DFT results

1. product complex (PC) of the gas-phase protolysis reaction ReF6 + (CH3)2NNH2 → Re(CH3N(CH3)NH)F5 + HF, calculated as a doublet: ωB97X-D3(BJ) Re-F distance (bond that the reaction breaks) 3.66 Å, Re-F Mayer bond order (bond that the reaction breaks) 0.03, H-N distance (bond that the reaction breaks) 2.66 Å, H-N Mayer bond order (bond that the reaction breaks) 0.00, Re-N distance (bond that the reaction forms) 1.99 Å, Re-N Mayer bond order (bond that the reaction forms) 1.66